Ag2HgGeS2Te2 in Fmm2, (110) surface, 9.0 Å film / DFT-LDA (remark: doubtful: the cells may differ in a second way, such as a distortion that only some of them made, so their differences needn't come from the stated change) / EA: 4.35 eV
tetragonal YScRhPt(110) surface in P4mm, film thickness 9.4 Å / GGA-PBEsol / surface energy per unit area: 1.32 J m⁻²
Pd7Sn in Fm-3m, Pb substituting for Sn, 1 in 4 / r²SCAN / ΔE<sub>sub</sub>: 0.86 eV
monoclinic K<sub>2</sub>CdSbH(100) surface in P2<sub>1</sub>/m, film thickness 14.1 Å / HSEsol / valence band maximum below the vacuum level: 2.25 eV
hexagonal CeSeH in P6<sub>3</sub>/mmc, Te substituting for Se, substitution level 1/8 / GGA-PBEsol / DOS near E<sub>F</sub> (about ±0.4 eV): 2.213 states/eV per atom / DOS spin polarization near E<sub>F</sub>: 79.32 % / total magnetic moment per cell: 7.841 μB / maximum local spin moment: 0.818 μB
CaLaO4 in Cm, (010) surface, 4.0 Å film / r²SCAN / DOS near E<sub>F</sub> (about ±0.2 eV): 1.050 states/eV per atom
orthorhombic ordered W<sub>0.2</sub>Mo<sub>0.8</sub>Ge<sub>2</sub> in Fmmm / SevenNet-l3i5 (machine-learned potential) (remark: without LO-TO splitting) / highest-frequency Γ mode without LO–TO splitting: 265 cm-1
Bi2Sb2Te3 in R-3m, (11-20) surface, 6.6 Å film / MS-B86bl / calculated bandgap: 0.00 eV
orthorhombic TiPdSi in Pnma / HSE / calculated highest occupied to lowest unoccupied eigenvalue gap: 0.028 eV
trigonal HfSn<sub>2</sub>Se<sub>6</sub> in P-31m, nanosheet, number of layers: 1 / MS2 / calculated E<sub>g</sub>^dir: 0.963 eV
orthorhombic HfNbTi<sub>2</sub>O<sub>8</sub> in Immm, neutral Hf-on-Ti antisite, cell size N<sub>atoms</sub> = 36 / GGA-PBEsol / DOS near E<sub>F</sub> (about ±0.4 eV): 0.435 states/eV per atom / DOS spin polarization near E<sub>F</sub>: 27.25 % / total magnetic moment per cell: 2.357 μB / maximum local spin moment: 0.270 μB
cubic AuInSb(110) surface in F-43m, film thickness 7.1 Å / WC / surface energy per unit area: 0.54 J m⁻²